Computed values

r2SCAN on r2SCAN+rVV10 geometries predicts that a C atom (in C12H31MoN4; bonded to N and 3 C; one of 2 alike) of reacted Mo(NtBu)2(NMe2)2 (turned into C12H31MoN4 (with H from the slab, on O)) on amorphous SiO2 surface with OH at an areal density of 4.1 nm⁻² (coverage 0.34 per nm²) (remark: one small patch, and a learned potential made the glass; the surface is metastable, as it has a lower form; other products may be lower) has a Bader charge of C (ground state) of 0.44 e, a Bader charge of C (with the core hole, counting its charge) of -0.68 e, an adsorbate's gain of Bader electrons with the core hole (which overstates the charge transfer) of 0.07 and a range of the initial-state C 1s shifts over the like atoms (highest less lowest) of 0.26 eV.